According to GGA-PBEsol, Mn_Pt (site 1 of 2) in Pt2Al in Pnma (on 1 of 16 sublattice sites) has an electronic density of states near the Fermi level (within about 0.4 eV) of 0.360 states/eV per atom, a spin polarization P close to the Fermi level of -2.47 %, a net spin magnetic moment per cell of 4.154 μB and a maximum local spin moment of 3.690 μB. According to HSE, Cu substituting for Au (11-fold site) in Au2Zn3Sn2 in P63/mmc (1 in 12) has an electronic density of states near the Fermi level (within about 0.4 eV) of 0.293 states/eV per atom. According to GAM, AgCu5P in P4/mmm has an electronic density of states near the Fermi level (within about 0.4 eV) of 0.320 states/eV per atom. At the GGA-PBEsol level, Ba3MgO in Pm-3m shows an electronic density of states near the Fermi level (within about 0.4 eV) of 0.945 states/eV per atom, a Hill-averaged shear modulus G_H of 12.27 GPa, an E_VRH of 32.30 GPa, an elastic constant C11 of 37.62 GPa, an elastic constant C12 of 25.10 GPa and an elastic constant C44 of 19.20 GPa. According to HSEsol, a neutral Nb-on-W antisite (site 2 of 2) in NbW2MoSe8 in Cm (24-atom cell) has an electronic density of states near the Fermi level (within about 0.4 eV) of 0.327 states/eV per atom. According to vdW-DF3-opt1, Au_Ni in FeNiAl2 in P4/mmm (on 1 of 8 sublattice sites) has an electronic density of states near the Fermi level (within about 0.4 eV) of 0.560 states/eV per atom. According to r²SCAN, YMn2PN in Cmcm (remark: doubtful: it relaxed to a cell whose proportions differ from the given one's by over 8%) has an electronic density of states near the Fermi level (within about 0.4 eV) of 0.447 states/eV per atom, a spin polarization P close to the Fermi level of 9.68 % and a maximum local spin moment of 2.436 μB. At the WC level, Sn_i^{0} in LaSnBi2 in P4/mmm (periodic cell with 32 atoms) shows an electronic density of states near the Fermi level (within about 0.4 eV) of 0.522 states/eV per atom. According to r2SCAN+D4, V_Al^{0} (site 5 of 5) in Al5BN3As3 in P3m1 (periodic cell with 48 atoms) has an electronic density of states near the Fermi level (within about 0.4 eV) of 0.078 states/eV per atom. According to optB88-vdW, Nb2VIr5 in Amm2 has an electronic density of states near the Fermi level (within about 0.4 eV) of 0.773 states/eV per atom, a spin polarization P close to the Fermi level of 3.93 % and a maximum local spin moment of 0.602 μB. According to HSE, V_Ge^{0} (site 3 of 4) in Hf5Ti5Ge6 in Amm2 (periodic cell with 32 atoms) has an electronic density of states near the Fermi level (within about 0.4 eV) of 0.483 states/eV per atom. According to MS-B86bl, Ba_Sr^{0} in BaSr4Ca4 in I4/mmm (periodic cell with 27 atoms) has an electronic density of states near the Fermi level (within about 0.4 eV) of 1.200 states/eV per atom. According to LAK, NbVGe2Sb2 in P4mm has an electronic density of states near the Fermi level (within about 0.4 eV) of 0.245 states/eV per atom. At the GAM level, S_Te (3-fold site) in Fe3Te4 in R-3 (on 1 of 16 sublattice sites) shows an electronic density of states near the Fermi level (within about 0.4 eV) of 0.832 states/eV per atom, a spin polarization P close to the Fermi level of -22.22 %, a net spin magnetic moment per cell of 29.44 μB and a maximum local spin moment of 2.641 μB. According to GGA-PBEsol, Ga_La^{0} in La2Pt3InGa4 in P-4m2 (periodic cell with 30 atoms) has an electronic density of states near the Fermi level (within about 0.4 eV) of 0.537 states/eV per atom. At the AM05 level, Mn_Zr^{0} (13-fold site) in Zr3Mn2Au in P4/mmm (periodic cell with 24 atoms) shows an electronic density of states near the Fermi level (within about 0.4 eV) of 1.153 states/eV per atom, a spin polarization P close to the Fermi level of -24.26 %, a net spin magnetic moment per cell of 16.13 μB and a maximum local spin moment of 3.611 μB.